Task: estimate the HSE result for a Si atom (bonded to 1 O at 1.71 Å and 3 Si at 2.33 to 2.41 Å; 4.4 Å from the defect's centre; 2.7 Å into the Si from the interface) at a regular Si-Si bond with added H (charge +1; 1.9 Å into the Si from the interface) in a stack of SiO2 on Si(001) (model 2) (remark: one small model of the interface).
Answer: intrinsic-atomic-orbital (IAO) charge of Si (ground state) 0.55 e